Relaxed structures from a DFT study of these cases:
- the sublimation Na4(C8H6F6NO)4(s) → Na4(C8H6F6NO)4(g) (C8H6F6NO has SMILES C=CCN=C(C=C([O-])C(F)(F)F)C(F)(F)F); molecular crystal, an ordered model of a disordered crystal
- the sublimation 1/4 Na4(C8H6F6NO)4(s) → NaC8F6H6NO(g) (C8H6F6NO has SMILES C=CCN=C(C=C([O-])C(F)(F)F)C(F)(F)F); molecular crystal, an ordered model of a disordered crystal
- solid Na4(C8H6F6NO)4 (C8H6F6NO has SMILES C=CCN=C(C=C([O-])C(F)(F)F)C(F)(F)F); molecular crystal, an ordered model of a disordered crystal
- gaseous Na4(C8H6F6NO)4 (C8H6F6NO has SMILES C=CCN=C(C=C([O-])C(F)(F)F)C(F)(F)F); an ordered model of a disordered crystal
- gaseous NaC8F6H6NO, the monomer of Na4(C8H6F6NO)4 (C8H6F6NO has SMILES C=CCN=C(C=C([O-])C(F)(F)F)C(F)(F)F); an ordered model of a disordered crystal

They can include metastable forms, forms that only their symmetry keeps from distorting, and reference structures, such as a clean host or a free molecule. Many lattices were held, and may come from another functional.

The crystal (Na4(C8H6F6NO)4), relaxed in rev-vdW-DF2 with the lattice free:
{"group": "P2_1/c", "cell": {"a": 13.543, "b": 21.306, "c": 15.77, "beta": 112.81}, "sites": [["C", "4e", 0.0051, 0.7272, 0.8342], ["C", "4e", 0.0139, 0.0856, 0.3648], ["C", "4e", 0.0251, 0.0371, 0.3061], ["C", "4e", 0.0483, 0.1892, 0.4359], ["C", "4e", 0.0721, 0.5732, 0.0959], ["C", "4e", 0.0796, 0.514, 0.6891], ["C", "4e", 0.087, 0.1875, 0.6861], ["C", "4e", 0.0899, 0.0397, 0.2568], ["C", "4e", 0.0929, 0.6711, 0.3566], ["C", "4e", 0.1002, 0.6602, 0.5185], ["C", "4e", 0.111, 0.6926, 0.8502], ["C", "4e", 0.1247, 0.6395, 0.4489], ["C", "4e", 0.1519, 0.2248, 0.4789], ["C", "4e", 0.1732, 0.2214, 0.9456], ["C", "4e", 0.191, 0.2091, 0.713], ["C", "4e", 0.2208, 0.0589, 0.0027], ["C", "4e", 0.2792, 0.1589, 0.7363], ["C", "4e", 0.3183, 0.0934, 0.0721], ["C", "4e", 0.3189, 0.5113, 0.9846], ["C", "4e", 0.3662, 0.7475, 0.631], ["C", "4e", 0.3708, 0.682, 0.2598], ["C", "4e", 0.3876, 0.7434, 0.2202], ["C", "4e", 0.3947, 0.6019, 0.4152], ["C", "4e", 0.3964, 0.5794, 0.6935], ["C", "4e", 0.4095, 0.0938, 0.0531], ["C", "4e", 0.4232, 0.5437, 0.0487], ["C", "4e", 0.4407, 0.603, 0.0136], ["C", "4e", 0.4586, 0.0383, 0.6637], ["C", "4e", 0.4758, 0.1441, 0.4443], ["C", "4e", 0.4762, 0.2041, 0.4987], ["C", "4e", 0.4788, 0.5406, 0.734], ["C", "4e", 0.4893, 0.6203, 0.389], ["F", "4e", 0.0189, 0.5635, 0.6935], ["F", "4e", 0.0274, 0.5686, 0.002], ["F", "4e", 0.037, 0.0084, 0.1008], ["F", "4e", 0.105, 0.6294, 0.8585], ["F", "4e", 0.1275, 0.0903, 0.9923], ["F", "4e", 0.1293, 0.5198, 0.1283], ["F", "4e", 0.1434, 0.7032, 0.7788], ["F", "4e", 0.145, 0.6214, 0.1169], ["F", "4e", 0.1795, 0.5376, 0.7018], ["F", "4e", 0.1923, 0.7125, 0.9288], ["F", "4e", 0.2111, 0.0003, 0.0343], ["F", "4e", 0.2209, 0.0518, 0.9172], ["F", "4e", 0.235, 0.5272, 0.0071], ["F", "4e", 0.2453, 0.1026, 0.6944], ["F", "4e", 0.2913, 0.5279, 0.8938], ["F", "4e", 0.3105, 0.5785, 0.3414], ["F", "4e", 0.3249, 0.0527, 0.4858], ["F", "4e", 0.3258, 0.1478, 0.8287], ["F", "4e", 0.357, 0.6525, 0.4473], ["F", "4e", 0.3604, 0.1792, 0.7103], ["F", "4e", 0.4033, 0.1985, 0.5402], ["F", "4e", 0.4198, 0.5572, 0.4823], ["F", "4e", 0.4279, 0.7184, 0.9332], ["F", "4e", 0.4444, 0.2448, 0.9423], ["H", "4e", 0.0141, 0.7201, 0.1122], ["H", "4e", 0.0204, 0.1737, 0.4896], ["H", "4e", 0.0248, 0.0044, 0.7034], ["H", "4e", 0.0557, 0.7038, 0.5133], ["H", "4e", 0.0677, 0.634, 0.3034], ["H", "4e", 0.0747, 0.1369, 0.6814], ["H", "4e", 0.1125, 0.1977, 0.8867], ["H", "4e", 0.1259, 0.6349, 0.5837], ["H", "4e", 0.1643, 0.6932, 0.3517], ["H", "4e", 0.1709, 0.5963, 0.4566], ["H", "4e", 0.2146, 0.2017, 0.5372], ["H", "4e", 0.252, 0.1991, 0.9755], ["H", "4e", 0.3155, 0.6891, 0.2953], ["H", "4e", 0.3324, 0.6482, 0.2034], ["H", "4e", 0.3327, 0.7149, 0.0808], ["H", "4e", 0.3521, 0.5798, 0.6191], ["H", "4e", 0.3706, 0.6126, 0.7338], ["H", "4e", 0.3722, 0.0423, 0.649], ["H", "4e", 0.3796, 0.7023, 0.6046], ["H", "4e", 0.3807, 0.6178, 0.9477], ["H", "4e", 0.405, 0.0703, 0.9905], ["H", "4e", 0.4207, 0.7184, 0.7697], ["H", "4e", 0.4807, 0.0791, 0.6313], ["H", "4e", 0.4969, 0.0075, 0.8077], ["N", "4e", 0.0013, 0.7122, 0.3381], ["N", "4e", 0.0679, 0.1377, 0.3825], ["N", "4e", 0.4755, 0.657, 0.3196], ["N", "4e", 0.4845, 0.5201, 0.1273], ["Na", "4e", 0.1291, 0.1492, 0.1271], ["Na", "4e", 0.2149, 0.1702, 0.3433], ["Na", "4e", 0.3341, 0.0498, 0.2738], ["Na", "4e", 0.3963, 0.1977, 0.2389], ["O", "4e", 0.157, 0.0819, 0.2547], ["O", "4e", 0.2269, 0.2342, 0.2252], ["O", "4e", 0.3023, 0.1151, 0.1421], ["O", "4e", 0.394, 0.1396, 0.3677]]}

A free molecule (32 C, 24 F, 24 H, 4 N, 4 Na and 4 O atoms), relaxed in rev-vdW-DF2:
92
pbc="F F F"
H -0.923 -1.019 4.853
H 0.56 0.032 5.26
H 4.915 0.792 0.643
H 5.252 -0.716 1.685
H -0.431 2.669 -4.957
H -0.46 0.832 -5.262
H -3.38 -3.582 -0.311
H -4.703 -3.202 -1.565
H 3.698 3.649 0.482
H -0.647 -3.939 3.436
H -4.523 2.75 0.325
H 1.464 -2.681 -4.415
H -0.716 2.064 4.728
H 5.006 -2.151 -0.302
H 1.744 0.606 -4.208
H -5.619 -1.458 -0.105
H -3.218 1.747 4.765
H -3.028 0.048 4.272
H 4.517 0.564 -1.723
H 5.339 -0.827 -2.467
H 1.535 3.693 -3.966
H 3.049 2.773 -4.137
H -4.185 -0.547 1.622
H -4.84 -2.022 2.333
F -5.827 2.957 2.128
F -5.398 1.402 3.606
F -4.511 3.411 3.814
F 3.498 -2.596 -5.342
F 4.562 -0.794 -4.703
F 4.977 -2.733 -3.738
F 3.68 4.906 -2.949
F 4.953 3.111 -2.801
F 4.897 4.566 -1.165
F -4.254 -4.187 3.01
F -2.616 -4.364 4.447
F -3.831 -2.542 4.416
F 2.82 1.039 2.721
F 1.154 2.463 2.845
F 3.224 3.198 2.701
F 1.676 -4.068 3.136
F 2.128 -1.926 3.304
F 2.346 -2.942 1.369
F -4.15 2.807 -1.958
F -3.456 0.763 -2.359
F -1.656 -1.246 -3.916
F -0.789 -3.207 -4.386
F -2.024 2.433 -2.378
F -1.659 -2.836 -2.4
C -0.479 -0.021 4.928
C 5.02 -0.295 0.705
C 0.067 1.7 -4.861
C -4.242 -2.974 -0.603
C 2.981 3.029 -0.048
C -0.913 -3.15 2.738
C -3.676 2.18 0.697
C 1.577 -2.072 -3.523
C -3.602 1.966 2.116
C 2.905 -1.638 -3.184
C 2.951 3.136 -1.481
C -2.308 -2.836 2.581
C -1.184 1.077 4.643
C 4.892 -1.063 -0.38
C 1.269 1.59 -4.29
C -4.731 -2.025 0.198
C 2.194 2.193 0.717
C 0.122 -2.474 2.123
C -2.807 1.673 -0.249
C 0.423 -1.748 -2.838
N -2.609 1.387 2.719
N 3.206 -1.011 -2.09
N 2.04 2.608 -2.238
N -2.771 -2.046 1.664
C -4.839 2.44 2.908
C 3.98 -1.947 -4.248
C 4.12 3.94 -2.09
C -3.246 -3.492 3.615
C 2.383 2.245 2.238
C 1.552 -2.878 2.506
C -3.145 1.934 -1.722
C -0.898 -2.27 -3.416
C -2.607 1.064 4.152
C 4.552 -0.541 -1.752
C 2.035 2.743 -3.701
C -4.164 -1.651 1.542
O 1.311 1.323 0.364
O 0.086 -1.484 1.297
O -1.744 0.956 -0.112
O 0.253 -1.026 -1.783
Na -0.486 0.727 1.83
Na 1.893 -0.907 -0.091
Na 0.101 1.317 -1.627
Na -1.614 -1.368 -0.343

A free molecule (32 C, 24 F, 24 H, 4 N, 4 Na and 4 O atoms), relaxed in rev-vdW-DF2:
92
pbc="F F F"
H -4.955 -0.171 -0.459
H -5.127 -1.728 0.55
H -0.772 -5.073 -1.798
H 0.534 -4.928 -0.476
H 5.092 1.424 1.27
H 4.968 0.28 -0.197
H -0.546 4.818 1.132
H 0.806 5.378 -0.022
H 0.731 -4.527 2.637
H -4.042 0.709 -3.338
H -0.855 3.428 3.937
H 4.166 0.39 -3.236
H -4.657 -0.461 2.606
H 0.751 -4.043 -3.432
H 4.555 -0.44 2.783
H -0.649 4.943 -1.957
H -5.067 2.034 2.337
H -4.524 1.942 0.646
H 2.714 -4.028 -1.028
H 3.191 -4.198 -2.734
H 4.991 -2.714 1.734
H 4.509 -2.074 0.145
H -2.699 4.16 0.238
H -3.114 4.878 -1.336
F -2.807 4.477 4.299
F -4.202 4.253 2.629
F -4.317 2.896 4.363
F 5.557 -1.306 -3.717
F 5.262 -3.031 -2.405
F 4.271 -2.949 -4.373
F 4.171 -4.183 3.34
F 4.129 -4.903 1.256
F 2.674 -5.649 2.71
F -5.425 2.477 -3.292
F -5.189 3.68 -1.48
F -4.125 4.236 -3.33
F -2.078 -3.679 0.76
F -2.212 -2.259 2.431
F -1.575 -4.333 2.795
F -3.462 -1.475 -3.861
F -3.11 -2.303 -1.858
F -1.412 -1.92 -3.198
F 1.445 3.18 4.107
F 2.026 3.219 1.99
F 3.162 2.763 -0.893
F 3.593 2.629 -3.042
F 2.107 1.333 3.113
F 1.517 2.846 -2.346
C -4.928 -0.655 0.522
C 0.234 -4.758 -1.515
C 4.901 0.419 0.887
C -0.207 4.993 0.106
C 1.007 -3.618 2.11
C -3.297 0.978 -2.594
C -1.106 2.742 3.133
C 3.396 -0.101 -2.648
C -2.498 2.571 2.819
C 3.394 -1.538 -2.629
C 2.408 -3.363 1.919
C -3.304 2.33 -2.109
C -4.679 0.044 1.632
C 1.071 -4.203 -2.395
C 4.616 -0.601 1.7
C -1.008 4.76 -0.937
C -0.024 -2.826 1.647
C -2.448 -0.024 -2.17
C -0.054 2.137 2.476
C 2.525 0.713 -1.953
N -2.953 1.679 1.996
N 2.452 -2.257 -2.102
N 2.888 -2.254 1.449
N -2.387 2.833 -1.343
C -3.449 3.553 3.534
C 4.625 -2.198 -3.286
C 3.339 -4.53 2.311
C -4.514 3.175 -2.56
C -1.455 -3.308 1.922
C -2.641 -1.415 -2.788
C 1.364 2.494 2.944
C 2.733 2.229 -2.078
C -4.371 1.519 1.656
C 2.46 -3.723 -2.06
C 4.316 -2.002 1.231
C -2.405 4.205 -0.827
O 0.007 -1.735 0.961
O -1.515 -0.004 -1.28
O -0.053 1.328 1.472
O 1.561 0.41 -1.153
Na -1.795 -0.19 1.04
Na 0.284 -1.553 -1.36
Na 1.755 -0.169 1.111
Na -0.243 1.912 -0.791

A free molecule (8 C, 6 F, 6 H, 1 N, 1 Na and 1 O atoms), relaxed in rev-vdW-DF2:
23
pbc="F F F"
H 0.78 -3.693 -1.793
H 1.093 -3.072 -3.522
H -0.655 1.882 1.928
H 1.844 -0.909 -2.617
H 2.5 -0.933 -0.21
H 1.412 -2.301 0.117
F -2.623 3.047 1.951
F -4.162 1.758 1.065
F -3.217 3.332 -0.142
F 1.304 1.281 2.818
F 1.893 -0.74 2.236
F 2.633 0.998 1.102
O -2.287 0.752 -0.741
Na -1.249 -0.806 -1.799
C 1.092 -2.873 -2.448
C -0.747 1.244 1.055
C -1.925 1.361 0.31
C 0.338 0.371 0.773
C 1.512 -1.708 -1.942
N 0.385 -0.484 -0.219
C -2.973 2.381 0.81
C 1.53 0.485 1.74
C 1.522 -1.372 -0.473

A free molecule (8 C, 6 F, 6 H, 1 N, 1 Na and 1 O atoms), relaxed in rev-vdW-DF2:
23
pbc="F F F"
H -2.863 -2.919 -1.624
H -1.26 -1.968 -1.54
H 2.285 1.27 0.436
H -3.321 -2.401 0.717
H -0.971 -1.881 1.768
H -2.168 -0.595 1.828
F 1.525 3.918 -1.901
F 2.433 2.256 -3.014
F 3.182 2.781 -1.019
F 2.326 0.099 2.326
F 0.305 -0.242 3.086
F 1.321 -1.797 1.9
O -0.06 1.618 -1.897
Na -1.84 0.481 -1.509
C -2.188 -2.283 -1.051
C 1.313 1.046 0.009
C 0.988 1.694 -1.187
C 0.493 0.125 0.716
C -2.426 -1.993 0.235
N -0.707 -0.257 0.359
C 2.044 2.661 -1.768
C 1.122 -0.442 2.003
C -1.531 -1.173 1.128
